DFT results

ωB97X-D3(BJ) run on the transition state of the gas-phase protolysis WCl5I + HI → WCl4I2 + HCl, singlet path finished: forming H–Cl bond length = 1.74 Å, Mayer bond order of the forming H-Cl bond = 0.26
ωB97X-D3(BJ) run on the reactant complex of the gas-phase protolysis Zr(OH)2Cl2 + H2O → Zr(OH)3Cl + HCl, singlet finished: H–Cl separation for the bond created by the reaction = 2.62 Å, H-Cl Mayer bond order (bond formed by the reaction) = 0.02
ωB97X-D3(BJ) run on gas-phase adduct of Ru(OH)2Cl2 with H2O preceding protonolysis to Ru(OH)3Cl and HCl, singlet state finished: H–Cl separation for the bond created by the reaction = 2.70 Å, H-Cl Mayer bond order (bond formed by the reaction) = 0.03
ωB97X-D3(BJ) run on the product complex of the gas-phase protolysis Al(CH3)2Cl + HBr → Al(CH3)2Br + HCl, singlet finished: H–Cl separation for the bond created by the reaction = 1.29 Å, H-Cl Mayer bond order (bond formed by the reaction) = 0.92
ωB97X-D3(BJ) run on gas-phase adduct of RhCl(CO)2 with PH3 preceding protonolysis to Rh(PH2)(CO)2 and HCl, singlet state finished: H–Cl separation for the bond created by the reaction = 3.17 Å, H-Cl Mayer bond order (bond formed by the reaction) = 0.00
ωB97X-D3(BJ) run on first-order saddle point on the gas-phase protolysis pathway from GeCl3NH2 + NH3 to GeCl2(NH2)2 + HCl, on the singlet potential energy surface finished: forming H–Cl bond length = 1.73 Å, Mayer bond order of the forming H-Cl bond = 0.42
ωB97X-D3(BJ) run on first-order saddle point on the gas-phase protolysis pathway from ReCl5 + H2O2 to Re(OOH)Cl4 + HCl, triplet PES finished: forming H–Cl bond length = 1.46 Å, Mayer bond order of the forming H-Cl bond = 0.64